| compound | symmetry | theory | E_form [eV per atom] |
|---|---|---|---|
| CaNaI3 | P-6c2, hexagonal | r²SCAN+rVV10 | -1.65 |
| Ca3Mg9Zn2 | Immm | r²SCAN | -0.04 |
| Zn3IrSc4 | P4/mmm, tetragonal | r²SCAN | -0.61 |
| Zn4RhZr5 | P4/mmm, tetragonal | r²SCAN | -0.41 |
| Nb2HgO6 | C2/m, monoclinic | r²SCAN | -2.34 |
| InCu2Gd2 | P4/mbm, tetragonal | r²SCAN | -0.39 |
| HgAc2O2 | I4/mmm, tetragonal | r²SCAN+rVV10 | -2.65 |
| Cr5Te4Se4 | C2/m | r²SCAN | -0.60 |
| Ba2H2Se | P-3m1 | r²SCAN+rVV10 | -1.31 |
| CdMg3RbSb3 | Pmm2, orthorhombic | r²SCAN+rVV10 | -0.52 |
| ZrHgCuI6 | Cm, monoclinic | r²SCAN+rVV10 | -0.62 |
| Sn7Mn2La3 | Cmmm, orthorhombic | r²SCAN | -0.54 |